When an O atom (neighbours Zn at 1.89 Å (which has 4 O), Zn at 1.91 Å (4 O), In at 2.11 Å (6 O)) in amorphous InGaZnO4 (defect-free, quenched sample 4, 1 eV broadening, energy scale calibrated to ZnO's measured peak) is calculated with r2SCAN with half a core hole (remark: not checked against measurements; a learned potential made the glass), the peak cross-section of the O K-edge absorption (1st of 4 peaks) is 1.17 Mb, the peak cross-section of the O K-edge absorption (2nd of 4 peaks) is 0.76 Mb, the peak cross-section of the O K-edge absorption (3rd of 4 peaks) is 0.38 Mb and the peak cross-section of the O K-edge absorption (4th of 4 peaks) is 0.37 Mb.